First-principles data

[r²SCAN ΔSCF] amorphous-phase InGaZnO4, Zn atom (with a share of the trapped electrons; neighbours O at 2.02, 2.05, 2.11 and 2.43 Å; nearest metal In at 2.69 Å; 2.67 Å from the defect) at interstitial H (charge -1; as a hydroxyl; nearest metals Ga at 2.3 Å, Ga at 2.4 Å, Ga at 2.7 Å, Zn at 2.7 Å and Zn at 2.7 Å) (remark: not checked against measurements; a learned potential made the glass; the structure isn't a minimum in HSE06; it may ionize in a larger cell; metals trap two of the electrons, and in HSE06 such forms are almost never as stable as charge +1; includes a lasting rearrangement of the glass; without the cell's charged background, about 0.2 eV higher per unit of positive charge): ΔEB(Zn 2p) with respect to the pristine-film Zn average = -0.05 eV